Calculated properties

With HSE06 on r2SCAN geometries, we obtain for an O atom (bonded to 2 In, 1 Ga and 1 Zn; 3.26 Å from the defect) at an O vacancy holding one H (charge +1; as H on metal; the missing O was bonded to 3 In and 1 Ga; nearest metals In at 2.3 Å, In at 2.4 Å, Ga at 2.4 Å, In at 2.5 Å and Ga at 2.8 Å) in non-crystalline In–Ga–Zn oxide with [In]:[Ga]:[Zn] = 2:3:1 (remark: such values missed their lab check; a learned potential made the glass) a ¹⁷O quadrupole coupling constant (C_Q) of -4.71 MHz. Calculations on an O atom (bonded to 3 Ga; 3.60 Å from the defect) at an O vacancy holding one H (charge +1; as H on metal; the missing O was bonded to 3 Ga; nearest metals Ga at 1.9 Å, Ga at 2.1 Å, Ga at 2.1 Å, Ga at 3.0 Å and Ga at 3.2 Å) in glassy Ga2O3 with LAK on r2SCAN geometries (remark: such values missed their lab check; a learned potential made the glass) yield a ¹⁷O quadrupole coupling constant (C_Q) of 4.25 MHz.